Task: estimate the SCAN+rVV10 result for Ag$_{3}$CuRb$_{2}$Fr$_{2}$Te$_{4}$ (space group Cm) (remark: doubtful: it includes the strain energy of another functional's geometry).
Answer: energy of mixing from FrRbAg2Te2 and FrRbCu2Te2 in the P-3m1 structure 8.761 meV/atom